W3MoCo2 (Fmm2) by PBEsol → lowest optical phonon at the zone centre (negative if imaginary) 62.52 cm⁻¹, electron-phonon coupling constant λ 0.786, electrons' mean free path at 300 K 1.922 nm
AsInS (P21/m) by r²SCAN+SOC → computed band gap 0.00 eV